Computed values

YRe2SiC in Cmcm, orthorhombic by rev-vdW-DF2 => volume 15.5 Å³ per atom
CdInGaSe4 in I-4, Pb substituting for Ga, 1 in 5 by r2SCANh (remark: doubtful) => calculated widest gap near the Fermi level 0.606 eV, net spin moment of the cell 1 μB
CrGaS2Br2 in Pmm2 by PBE (remark: doubtful: it includes the strain energy of another functional's geometry) => formation energy -0.81 eV per atom
Sb4S3Se3 in Pmn21, orthorhombic, freestanding sheet, thickness of 2 layers by PBE0@PBE => ionization potential 5.93 eV